We ran r2SCAN on HSE06 geometries on Se on O's site in α-Al2O3 (R-3c) (charge +1, spin 1/2, about C2 symmetry) (remark: this charge is never the stable one) and found that its net spin on all the Al atoms is 0.05 electrons, its net spin on all the O atoms is 0.38 electrons and its net spin on all the Se atoms is 0.58 electrons.
When O on N's site next to Zr on Al's site in wurtzite AlN (P63mc) (charge 0, spin 1, about Cs symmetry) is calculated with DD-PBE0 on HSE06 geometries (remark: the ground state is unsure), the net spin on all the Al atoms is 0.44 electrons, the net spin on all the N atoms is 0.38 electrons, the net spin on all the O atoms is 0.12 electrons and the net spin on all the Zr atoms is 1.05 electrons.